First-principles data

| Crystal | Case | Functional | Remark | Transition-state level, with the zero of energy at the separated reactants [eV] | Activation energy Ea referenced to the adsorbed state [eV] |
|---|---|---|---|---|---|
| bare copper(111) | reaction [C3H3N2]* + Ru(tmm)(CO)3 → [C3H3N2]Ru(tmm)(CO)2* + CO (Ru(tmm)(CO)3 = tricarbonyl(trimethylenemethane)ruthenium) at a full inhibitor layer of imidazole (bound by imidazole → C3H3N2* + ½ H2; 6.1 per nm²), cell footprint 1.48 nm² | optB88-vdW//r²SCAN+rVV10 | not checked against measurements; from a constrained structure, not a true saddle | 2.38 | 2.94 |